We ran r2SCAN meta-GGA on an extra Ga atom in silicon-rich hydrogenated amorphous silicon nitride (SiN:H) with 13% H (charge +1, mean over cells' lowest sites) (remark: this method missed its lab check; the glass is a bond-switching model) and found that its distance from Ga to its nearest neighbor is 1.99 Å.
We ran r2SCAN meta-GGA on Ga_Si at the C core of the 90° Shockley partial dislocation in SiC (silicon carbide) [F-43m] (Burgers vector 1/6⟨112⟩, line along ⟨110⟩, glide plane (111), core structure: glide set, with the double-period reconstruction, one defect per 12.3 Å of line) and found that its nearest-neighbor distance of Ga at the dislocation core, charge state -1 is 2.01 Å, its Löwdin charge on Ga at the dislocation core in charge state -1 is 0.54 e, its distance of the lowest-energy site from the dislocation core centre, charge state -1 is 3.6 Å and its excess Voronoi cell volume in the defect-free core at its preferred segregation site (charge state -1) is 6.6 %.